Calculated properties

Calculations on GaAlAs2 [P3m1] (on the lattice of GaAlP2) with r2SCAN meta-GGA yield a directional harmonic mean hole mass ⟨1/m_h*⟩⁻¹ of 0.273 m_e.